DFT results

Within r²SCAN, S_C at the C core of the Lomer edge dislocation in SiC (space group F-43m) (Burgers vector 1/2⟨110⟩, line along ⟨110⟩, glide plane (001), core structure: 5/7 ring, one defect per 12.3 Å of line) (remark: this method missed its lab check in Si; the crystal between the cell's cores is strongly sheared) is found to have a defect–dislocation binding energy for q = +2, positive for attraction of 1.03 eV.